When tetragonal La-Ag-Mg-Ga compound LaAgMgGa<sub>4</sub> (space group No. 123) is calculated with LDA (VWN), the calculated band gap is 0.00 eV.
When tetragonal potassium zinc phosphide (KZnP) (space group No. 129) is calculated with DFT-HSE06, the calculated band gap is 1.00 eV.
We ran TASK on monoclinic Li<sub>3</sub>H<sub>3</sub>I<sub>2</sub>ClBr<sub>3</sub> (space group No. 8) (+1% biaxial strain parallel to (001), zero out-of-plane strain) and found that its calculated band gap is 5.38 eV.
When trigonal Sn<sub>2</sub>GeC<sub>5</sub> (space group No. 156) is calculated with HISS (remark: doubtful), the calculated band gap is 0.43 eV.
When Sn4PbSeTe4 (space group Cm) is calculated with DFT-HSE06, the calculated band gap is 0.42 eV.
When HgAlSeI (space group P3m1) (on the lattice of HgAlTeI) is calculated with BEEF-vdW, the calculated band gap is 0.59 eV.
We ran DFT-r2SCAN on orthorhombic barium strontium beryllium arsenide (BaSrBeAs<sub>2</sub>) (space group No. 36) (remark: doubtful: so small a gap may close between the k-points) and found that its calculated band gap is 0.04 eV.
We ran optB88-vdW on Na2MnSnSTe3 (space group Cm) and found that its calculated band gap is 0.00 eV.
When orthorhombic Ta-Ni compound TaNi<sub>2</sub> (space group No. 63) (in the unit cell of TaPt<sub>2</sub>) is calculated with DFT-HSE06, the calculated band gap is 0.00 eV.
When rhombohedral strontium copper phosphide (SrCu<sub>4</sub>P<sub>2</sub>) (space group No. 166) is calculated with HSE12s, the calculated band gap is 0.00 eV.
We ran PBE0-1/3 on rhombohedral Cd<sub>6</sub>S<sub>3</sub>Se<sub>2</sub>Te (space group No. 160) and found that its calculated band gap is 1.89 eV.
We ran TPSS on monoclinic Cr-W compound CrW<sub>2</sub> (space group No. 12) (in the unit cell of VW<sub>2</sub>) and found that its calculated band gap is 0.00 eV.